compound	symmetry	functional	remark	formation energy [eV/atom]
C10H8Br2Cl2As2Pt	P-1, #2	rVV10	-	-0.06
HfZrTi2O8	P422, #89	hybrid DFT (HSE06)	doubtful: it includes the strain energy of another functional's geometry	-3.43